According to r2SCAN, Ag substituting for Cu (site 4 of 5) in SrMgCu10 (space group Pmmm) (1 in 40) has a density of states within about 0.4 eV of the Fermi level of 0.337 states/eV per atom. At the r2SCAN level, MnZnAsO (space group P4mm) (remark: doubtful) shows a density of states within about 0.4 eV of the Fermi level of 0.326 states/eV per atom. At the r2SCAN level, V(Pt)^0 (next to 4 Au and 8 Pt) in GaAuPt6 (space group P4/mmm) (cell size N_atoms = 32) shows a mean outward shift of the defect site's first shell of neighbours of -0.049 Å and a largest shift of a host atom of 0.147 Å. According to WC, GaKPo2 (space group I4/mcm) has an electron effective mass of 0.23 m_e. According to rMS-RPBEl, Ru(I)^0 (site 2 of 5) in RuY6I10 (space group P-1) (cell size N_atoms = 34) has a calculated widest gap near the Fermi level of 0.250 eV and a calculated gap between filled and empty levels of 0.016 eV. According to HSE06, Ni(Ag) in Ag3NaS2 (space group Fd-3m) (1 in every 12 substituted) has a lattice constant a of 12.46 Å, a mean distance from the doped site to its 2 nearest neighbours of 2.196 Å and a change in volume per atom of -1.226 %. At the PET-OMat-S (machine-learned potential) level, Fe4TeSe3S4 (space group Cm) shows a transverse speed of sound in a polycrystal of 3.735 km/s and an elastic Debye temperature of 489.4 K. According to SOGGA, a (110)-oriented TaZrHf2Si2 surface (space group Fmm2) (8.9 Å thick) has a work function of 3.66 eV. According to r2SCAN, the (110) surface of Cu2HgGeSe2Te2 (space group Fmm2) (11.9 Å film) (remark: doubtful: the gap is so narrow that the bands may be crossed or inverted) has a calculated band gap of 0.04 eV. At the LDA level, a (11-20)-oriented CdPb2STe2 surface (space group P-3m1) (6.5 Å thick) shows an ionization potential of 4.82 eV. At the HSE06 level, an isolated sheet of gamma-palladium chloride (space group P2_1/c) (4-layer-thick film) shows a calculated smallest direct gap of 2.384 eV and a hole mass (harmonic mean over directions) of 1.303 m_e. At the BEEF-vdW level, Ga4Ru2CoFe (space group I4mm) (remark: doubtful: it includes the strain energy of another functional's geometry) shows an energy of mixing from FeCo3Ga4 and FeRu3Ga4 in the P4/mmm structure of 1.225 meV/atom. According to r2SCAN, RhMgSi2 (space group Cmcm) has a volume of 15.1 Å³/atom. At the PBEsol+DMFT level, Ge substituting for Si in Fe2Si (space group P-3m1) (1 in 12) shows a largest lasting moment of a d shell in the paramagnet of 2.305 μB and a largest instantaneous moment of a d shell of 2.576 μB. At the PBEsol+DMFT level, a (001)-oriented Al4FeLa surface (space group Pmma) (6.9 Å thick) shows a largest lasting moment of a d shell in the paramagnet of 0.944 μB, a largest instantaneous moment of a d shell of 1.854 μB and a mass enhancement of the quasiparticles of 1.528. At the SCAN level, Hg2SiGeO6 (space group R-3) (remark: doubtful: it includes the strain energy of another functional's geometry) shows an energy of mixing from HgGeO3 and HgSiO3 in the R-3c structure of -0.876 meV/atom.